DFT results

compound, system, functional, remark, "energy change from the stoichiometric interface (relative to N2 at 0 K, uncorrected) [eV per N added]"
ferroelectric o-phase (Pca21) ZrO2 (001) layer between two grounded Mo (110) contacts, "8 cation planes thick, bcc Mo strained to fit the film, abrupt single-domain model, polarization counted from cubic fluorite, with 1/2 N added for each outermost cation at its top interface, polarized toward the top interface", PBEsol on r2SCAN+rVV10 geometries, not checked against measurements; includes any change in the interface's reconstruction, -1.90
"shorted Hf0.5Zr0.5O2-based FeCAP (Pca21 phase, (001) orientation) with CoSi2(001) electrodes terminated by silicon", "8 cation planes thick, ordered alloy, fluorite-type CoSi2 strained to fit the film, abrupt single-domain model, polarization counted from cubic fluorite, with 1/2 N added for each outermost cation at its top interface, polarized toward the top interface", RPBE on r2SCAN+rVV10 geometries, not checked against measurements; the electrode is strained by up to 5.1%; includes any change in the interface's reconstruction, -0.31
a shorted capacitor of polar (Pca21) Hf0.5Zr0.5O2 (001) between O-ended IrO2(100) electrodes, "8 cation planes thick, ordered alloy, rutile IrO2 strained to fit the film, abrupt single-domain model, polarization counted from cubic fluorite, with 1/2 N added for each outermost cation at its top interface, polarized away from the top interface", LDA on r2SCAN+rVV10 geometries, not checked against measurements; an electrode reconstructed; the reference film became distorted at an interface; includes any change in the interface's reconstruction, 1.65